DFT results

At the GGA-PBEsol level, the band of the O-H stretch of hydrogen-bonded OH bonded to Si (one mode per cell) at the reacting site before the step O-Ru(EtCp)* + N2H4 → O-Ru(NHNH2)* + EtCpH (earlier: Ru(EtCp)(dmpd) binds at O-H and loses dmpd as Hdmpd; dmpd = 2,4-dimethylpentadienyl) on α-cristobalite SiO2(101) with 4.9 single silanols per nm² (1.6 nm² cell) (remark: such values missed their lab check in r2SCAN+rVV10; another conformer than in r2SCAN+rVV10) shows a vibrational frequency in the harmonic approximation of 3264 1/cm. At the rev-vdW-DF2 level, the reaction Mo(CH2CHCH2)Cp(CO)2* + O* → Mo(cyclo[CCHCHCHCH])(CH2CHCH2)(CO)2* + OH* on Mo(110) precovered with 9.1 O per nm² (1.75 nm² cell) shows a length of the breaking C-H bond in the transition state of 1.43 Å, a r(H···O) of the newly forming bond in the transition structure of 1.19 Å, a TS imaginary mode frequency with a frozen slab (absolute value) of 1213 1/cm, a net Bader charge on the adsorbate in the activated complex of -2.93 e and a ZPVE correction to the forward barrier height of -0.11 eV. At the HSE06-D3(BJ)//r2SCAN+rVV10 level, the etch step (*Ge)2(*GeH)Si(OH) + HF(g) → (*Ge)(*GeH)SiF(OH) + *GeH (HF breaking the Si-Ge back bond) on Si0.5Ge0.5(100) with each Si–Ge dimer capped by OH at Si and H at Ge, alternating sides along the row (at the Si that starts bonded to O at 1.66, Ge at 2.38, Ge at 2.39 and Ge at 2.46 Å, whose 2.38 Å bond breaks, 1.22 nm² cell) (remark: its k-points omit Γ, so the gap may be too wide; one random arrangement of the alloy) shows a calculated gap between the highest occupied and lowest unoccupied levels of the thin slab before reaction, including surface states of 1.89 eV, a highest occupied level of the slab relative to the vacuum level before reaction of -4.99 eV, a slab LUMO energy vs. vacuum before the reaction step of -3.10 eV, a calculated E_gap (thin slab, incl. surface states, TS) of 1.96 eV and a calculated E_g of the thin slab with adsorbed products, surface states included of 2.03 eV. According to r2SCAN ΔSCF on r2SCAN+rVV10 geometries, an F atom (in F6Mo; bonded to Mo, and to Zn of the surface; one of 3 alike) of reacted MoF6 (turned into F6MoO (with O from the slab, on Zn)) on hydroxylated wurtzite ZnO(10-10), with 3.0 terminal OH, 3.0 bridging OH and 3.0 H2O per nm² (coverage 0.75 per nm²) (remark: its lab check passed, but had no case like this; other products may be lower) has a BE(F 1s) relative to E_vac of the surface prior to adsorption (single-line experimental calibration) of 688.99 eV. According to harmonic transition-state theory on optB88-vdW//rev-vdW-DF2, Si3H8(ads) → SiH3SiHSiH3(ads) + H(ads) on Si-terminated tetragonal WSi2(112), CH3-precovered at 4.8 nm⁻² (1.24 nm² cell) (remark: the same calculation in rev-vdW-DF2 missed its lab check on clean surfaces' barriers; the barrier may be too high, as the path starts above the reactants' lowest state; the surface itself rearranges; the layer rearranges into a higher form than its reference, and a lower one may exist) has a log10 k_fwd (s⁻¹) at 200 °C of -0.7, a log10 k_fwd (s⁻¹) at 300 °C of 1.5, a log10 k_fwd (s⁻¹) at 400 °C of 3.2 and a log10(reaction probability per collision from the gas) at 300 °C, site blocking by the layer ignored of -11.3. At the rev-vdW-DF2 level, RhCl3 adsorbed on Rh(111) with an O precoverage of 9.9 nm⁻² (1.01 nm² cell) (remark: the layer rearranges into a higher form than its reference, and a lower one may exist; the search may have missed a lower arrangement of the layer) shows a nearest-neighbour distance from adsorbate Rh to surface Rh of 2.52 Å, a d_min(Cl–Rh), adsorbate Cl to surface Rh of 2.35 Å and a max. Rh-Cl bond length (adsorbate) of 2.34 Å. According to r2SCAN on PBEsol geometries, structurally amorphous Co65Ti35 (melt-quenched, begun with parallel moments) (remark: this functional tends to overestimate metals' moments; a learned potential made the glass) has a N(E_F) of 0.86 states/(eV atom). At the r2SCAN+rVV10 on r2SCAN geometries level, the recoil ejection of Hf from the surface of aminated monoclinic HfO2(001) with 3.8 bridging NH2 and 3.8 bridging OH per nm² (kick along the outward normal to the Hf atom, which has 5 Hf-O and 1 Hf-N bonds to the surface and lies 2.15 Å below the highest atom, 1.06 nm² cell at 0 K) (remark: not checked against measurements) shows a vertical dissociation energy for removing a neutral hafnium atom at fixed geometry of 23.82 eV. At the r²SCAN level, an O atom (neighbours Ga at 1.84 Å (which has 4 O), Ga at 1.88 Å (5 O), In at 2.09 Å (4 O); 2.92 Å from the defect) at an O vacancy with one H 3.9 Å away (charge 0; as H on metal; the missing O was bonded to 1 In and 2 Ga; the metals nearest to the vacant site are Ga at 1.8 Å, In at 1.8 Å, Ga at 2.3 Å, In at 3.3 Å and Ga at 3.5 Å) in indium gallium oxide (amorphous, 1 In per 5 Ga) (remark: not checked against measurements; a learned potential made the glass; this form is never the stable one in HSE06) shows a ¹⁷O Fermi contact term of -52.8 MHz, a smallest-magnitude principal value of the ¹⁷O hyperfine tensor of -40.9 MHz, an intermediate-magnitude principal value of the ¹⁷O hyperfine tensor of -41.1 MHz and a ¹⁷O hyperfine tensor eigenvalue of greatest magnitude of -76.3 MHz. At the PBE0-D3(BJ)//ωB97X-D3(BJ) level, the NCO⁺ + V(NCO)3 + 2e⁻ fragmentation channel of gas-phase V(NCO)4 under electron impact (remark: not checked against measurements; a structure keeps a stray imaginary mode) shows a thermochemical reaction threshold ΔE(0 K) of 15.01 eV. At the transition-state theory on PBEsol with r2SCAN+rVV10's prefactor level, the isolated Rh adatom on Ag(111) at an A step (square microfacet) (remark: the same calculation in r2SCAN+rVV10 missed its lab check on barriers; the adatom is metastable, as it's lower once it enters or rearranges the surface) shows a hop frequency per pathway for crossing the descending step at 25 °C of 6e-05 s⁻¹, a hop frequency per pathway for crossing the descending step at 100 °C of 0.13 s⁻¹, a hop frequency per pathway for crossing the descending step at 250 °C of 760 s⁻¹ and a hop frequency per pathway for crossing the descending step at 400 °C of 95000 s⁻¹. At the r²SCAN level, Ir migration by the vacancy mechanism in NbC (space group Fm-3m) (on C's site, paired with a vacancy of C) (remark: not checked against measurements; activation energies built on it missed their lab check) shows an E_m (3D) of 2.73 eV and a highest saddle-point energy for solute jumps, relative to the most stable solute–vacancy pair of 1.73 eV. According to r²SCAN, B on Ga's site next to Mg on Ga's site in wurtzite GaN (space group P63mc) (charge 0, C1 symmetry, local vibrational mode: the 4th highest of 9, mostly of atoms other than the defect's B, in a phonon gap) has a modal KE fraction (N neighbour, 1.49 Å from defect B) of 0.36, a modal KE fraction (N neighbour, 1.53 Å from defect B) of 0.26 and a modal KE fraction (N neighbour, 1.55 Å from defect B) of 0.22. According to HSE06 on r2SCAN geometries, a Ga atom (bonded to 5 O; 3.28 Å from the defect) at an O vacancy holding one H (charge -1; as H on metal; the missing O was bonded to 1 In and 3 Ga; nearest metals Ga at 1.8 Å, Ga at 2.0 Å, In at 2.5 Å, Ga at 2.5 Å and Ga at 3.1 Å) in amorphous In-Ga-Zn oxide (In:Ga:Zn = 1:4:1) (remark: such values missed their lab check; a learned potential made the glass; metals trap two of the electrons, and in HSE06 such forms are almost never as stable as charge +1) has a nuclear quadrupole coupling constant C_Q of ⁷¹Ga of 12.9 MHz. According to r2SCAN-D4/SMD//B3LYP-D4, the reaction Si(OH)3-SiH(SiH3)2 + H2O (Si-Si cleavage, aqueous, Si cluster model) (3 further explicit waters, in pure water, associative path) (remark: this method missed its lab check; the change with temperature is unreliable) has a lg(k/s⁻¹) per bond from Eyring theory in pure H2O at 80 °C of 0.4 and a lg(k/s⁻¹) per bond from Eyring theory in pure H2O at 160 °C of 0.9. According to r2SCAN+rVV10 on r2SCAN geometries, decohesion between adjacent (110) planes in TiSi (space group Pnma, no. 62) (FeB-type structure, axes b < c < a, cut between atomic planes 0.47 Å apart, with Ti outermost on both sides) (remark: not checked against measurements) has a work of cleavage into two relaxed (1×1) surfaces of 4.30 J m⁻², an unrelaxed work of separation (both surfaces combined) of 4.74 J m⁻² and a σ_max of the rigid traction–separation curve (estimated at the r²SCAN peak position) of 31.6 GPa. According to HSE06 on r2SCAN geometries, a Ga atom (bonded to 4 O; 3.05 Å from the defect) at an O vacancy (charge +2; the missing O was bonded to 2 Ga and 1 Zn; nearest metals Ga at 2.0 Å, Ga at 2.4 Å, Zn at 2.9 Å, Ga at 3.0 Å and Zn at 3.7 Å) in amorphous Ga-Zn oxide (Ga:Zn = 2:1) (remark: such values missed their lab check; a learned potential made the glass; includes a lasting rearrangement of the glass) has a nuclear quadrupole coupling constant C_Q of ⁷¹Ga of -15.1 MHz. According to HSE06 on r2SCAN geometries, an O atom (bonded to 2 In and 1 Ga; 2.84 Å from the defect) at interstitial H (charge +1; as a hydroxyl; nearest metals In at 2.3 Å, Ga at 2.4 Å, Ga at 2.7 Å, In at 3.0 Å and In at 3.2 Å) in indium gallium oxide (amorphous, 2 In per 1 Ga) (remark: such values missed their lab check; a learned potential made the glass) has a ¹⁷O NMR quadrupolar coupling parameter C_Q of 5.97 MHz. According to RPBE on r2SCAN geometries, one impact of a neutral 50 eV Ar atom on Si(100)-(2×1) surface with all dimers doubly occupied by F (one per dimer atom) (incident along the normal, on a line that passes 1.28 Å from F 1.5 Å above the top and 1.26 Å from Si at the top, slab at 0 K) (remark: not checked against measurements; not converged with the k-mesh; one trajectory, not a mean) has a net impact-induced energy change after slab relaxation, counting departed species at rest and taking the unimpacted slab plus free projectile as zero of 9.53 eV. According to PW6B95-D3(BJ)//ωB97X-D3(BJ), the product complex of the gas-phase ligand exchange Rh(hfac)(CO)2 + AlH(CH3)2 → RhH(CO)2 + Al(hfac)(CH3)2 (singlet; hfac: hexafluoroacetylacetonate) (remark: not checked against measurements) has a ΔH_298 with respect to the isolated reactants of -214.9 kJ mol⁻¹. According to r2SCAN on HSE06 geometries, a V_N-C_N pair in cubic BN (charge -1, spin 1/2, about Cs symmetry, nucleus: B with 4 N at 1.55 to 1.57 Å, 4.5 Å from the atom with the most spin) has a ¹¹B quadrupolar coupling constant C_Q of -0.25 MHz and an integrated spin magnetization in the atom's Voronoi volume of 0.005 electrons. At the LAK on r2SCAN geometries level, an O atom (bonded to 3 Ga; 3.30 Å from the defect) at an O vacancy (charge +2; the missing O was bonded to 3 Ga; nearest metals Ga at 1.8 Å, Ga at 2.0 Å, Ga at 2.4 Å, Ga at 3.2 Å and Ga at 3.2 Å) in gallium zinc oxide (amorphous, 5 Ga per 1 Zn) (remark: such values missed their lab check; a learned potential made the glass) shows a ¹⁷O NMR quadrupolar coupling parameter C_Q of 5.30 MHz. According to r2SCAN+rVV10, an orthorhombic (Pca2_1) ZrO2(001) ferroelectric capacitor with N-terminated ZrN(111) electrodes at zero bias (8 cation planes thick, rock-salt ZrN strained to fit the film, single domain, polarization counted from cubic fluorite) (remark: not checked against measurements) has an electrode ε_2 (lower principal value, matched to film, tensile +) of -6.2 % and a highest eigenvalue of the in-plane strain tensor of the electrode matched to the film (tension positive) of -6.0 %. At the RPBE-D3//r2SCAN+rVV10 level, Ta(NMe2)5 adsorbed on bare β-Si3N4(0001) (coverage 0.67 per nm², reacted: split into TaC8H23N4 (on N and Si), H (on N) and C2H6N (on Si), 1 Ta-N and 1 C-H bonds opened) (remark: not checked against measurements; the surface is metastable, as it has a lower form; other products may be lower) shows a ΔE_ads, reactive, from the gas phase (exothermic < 0) of -4.83 eV. At the ωB97X-D3(BJ) level, the product complex of the gas-phase ligand exchange WCl6 + Al(N(CH3)2)3 → W(N(CH3)2)Cl5 + Al(N(CH3)2)2Cl (singlet) shows a r(W–Cl) of the scissile bond of 4.29 Å, a Mayer bond order of the reaction's scissile W–Cl bond of 0.00, a r(Al–N) of the scissile bond of 3.89 Å, a Mayer bond order of the reaction's scissile Al–N bond of 0.00, a W-N internuclear distance for the bond formed in going from reactants to products of 1.89 Å and a Mayer bond order of the W–N bond formed in the reaction of 1.41. According to HSE, a Si_Al-C_N pair in w-AlN (charge +1, spin 1/2, about Cs symmetry, nucleus: Al with 4 N at 1.88 to 1.94 Å, 2.95 Å from the atom with the most spin) has an integrated spin magnetization in the atom's Voronoi volume of 0.000 electrons, a s contribution to the site's PAW-sphere spin magnetisation of 0.001 electrons and a N_p↑ − N_p↓ in the atom's PAW sphere of -0.002 electrons. According to B3LYP-D4/C-PCM, the aqueous cleavage of the Ge-H bond of GeH(SiH3)2-H (a cluster model of SiGe) by OH⁻ with N(CH3)4⁺ (3 further explicit waters, etchant at 1 mol/L, its parts already together, direct path with no adduct) (remark: this method missed its lab check; rough, as its top isn't a saddle; ωB97M-V's barriers for Ge and SiGe are far above those from measured etch rates) has a G(top) − G(bottom) at 25 °C for the two points that set the ωB97M-V barrier of 147.7 kJ mol⁻¹. According to r²SCAN, a suspended 0.42 nm diameter [0001]-oriented nanowire of Al3Ni2 (space group P-3m1, no. 164) (5 atoms per repeat, as Al3Ni2) (remark: magnetic here, unlike the bulk, perhaps spuriously; another spin state competes) has a density of states at the Fermi level of 0.584 states/(eV atom). According to DD-r2SCAN, a Ni_Sn center in rutile SnO2 (space group P42/mnm, no. 136) (net spin 3 μB at charge -1 and 2 μB at charge -2) (remark: the spin is unsure; such values missed their lab check) has a free-to-bound emission linewidth at 0 K (electron capture in charge state -1) of 0.54 eV and a PL band width W(0 K) for hole capture by the -2 state of 0.54 eV. At the r²SCAN level, C on O's site next to Ga on In's site in bixbyite In2O3 (space group Ia-3) (charge +4, C1 symmetry, atom: the defect's C, with 2 O and 1 Ga as neighbours) (remark: the defect has a further local mode, which wasn't calculated) shows a single-atom spring constant k_max along the stiffest direction with all other atoms clamped of 66.5 eV/Å², an on-site force constant along the intermediate principal axis (all other atoms fixed) of 57.9 eV/Å² and an on-site force constant along the softest direction (all other atoms fixed) of 8.36 eV/Å². At the DD-r2SCAN + one-dimensional multiphonon theory with HSE06 coupling level, a Sc_Si-P_C pair in 4H-SiC (on the quasi-cubic site of C and the quasi-cubic site of Si, net spin 1 μB at charge +1 and 0 μB at charge 0) (remark: from an extrapolated curve; near or past the s-wave limit, so it only shows fast capture; such values missed their lab check badly, and real capture can be far faster) shows a hole capture cross-section σ_p at room temperature via direct multiphonon emission, defect charge q = 0 before capture of 2.9e-14 cm². At the r2SCAN ΔSCF level, a Si atom (bonded to 3 O at 1.61 to 1.67 Å and 1 Si at 2.51 Å; 1.2 Å from the defect's centre; 3.5 Å into the amorphous SiO2 from the electrode's outer plane) at an O vacancy (3.8 Å into the amorphous SiO2 from the electrode's outer plane) in a stack of amorphous SiO2 between Ru(0001) electrodes with 1.1 more O per nm² (remark: atoms' shifts narrowly missed their lab check; one small model of the interface; the shift's zero is unsure by a few tenths of an eV; the frozen core made Si's shifts 12% too large in test molecules) shows a Si 2p CLS vs. the mean BE 3–5.5 Å from the metal in defect-free a-SiO2 of -1.65 eV.